| compound | symmetry | case | functional | remark | result |
|---|---|---|---|---|---|
| AlMn | P4/mmm, no. 123 | (1 0 1)-oriented surface, slab thickness = 6.4 Å | PBEsol+DMFT | - | largest screened d-shell local moment in the paramagnetic phase 2.870 μB; largest unscreened (instantaneous) d-shell local moment 3.182 μB |
| In2TiF6 | C2/m | Cl substituting for F (site 1 of 2), 1 in 18 | HISS | - | calculated largest energy gap near the Fermi level 2.453 eV; calculated energy separation between the highest filled and lowest empty states 2.453 eV |
| InSc4C2S | P-6m2, no. 187 | - | HSE | - | calculated band-gap energy 0.00 eV |
| AlRh2Ti | I4/mmm, no. 139 | neutral Ti vacancy (V_Ti), 32 atoms/cell | GGA-PBEsol | - | D(E) averaged from about 0.4 eV below to about 0.4 eV above E_F 0.409 states/eV per atom |
| ScLiK2Cl6 | I4/m, no. 87 | - | HSE | - | E_form -2.19 eV atom⁻¹ |
| Ru6Hf2B | Fm-3m, no. 225 | substitutional Ga impurity at the B site (Ga_B), 1-in-4 replacement | r²SCAN | - | D(E) averaged from about 0.4 eV below to about 0.4 eV above E_F 1.003 states/eV per atom |
| Hf2TaS4TeSe | Cm, no. 8 | - | rVV10 | - | E_form -1.13 eV atom⁻¹ |
| AlGa7Te2Se6 | P3m1, no. 156 | substitutional Cd impurity at the Ga site (Cd_Ga) (site 3 of 7), 1-in-28 replacement | PET-OMat-S (machine-learned potential) | doubtful: it includes the strain energy of another functional's geometry | energy of substitution 0.82 eV |
| Pb3Mg2S3Se2 | R-3m, no. 166 | - | rSCAN | doubtful: it includes the strain energy of another functional's geometry | E_form -0.98 eV atom⁻¹ |
| H3CuZnO3Cl | P21/m | - | Hartree-Fock | - | calculated largest energy gap near the Fermi level 13.46 eV; calculated energy separation between the highest filled and lowest empty states 13.46 eV |
| Al | P4132 | Ge substituting for Al (site 1 of 2), 1 in 40 | r²SCAN | doubtful | D(E) averaged from about 0.4 eV below to about 0.4 eV above E_F 0.364 states/eV per atom |
| NiMo3 | Pm-3n, no. 223 | substitutional Pd impurity at the Ni site (Pd_Ni), 1-in-8 replacement | r²SCAN | - | D(E) averaged from about 0.4 eV below to about 0.4 eV above E_F 1.039 states/eV per atom |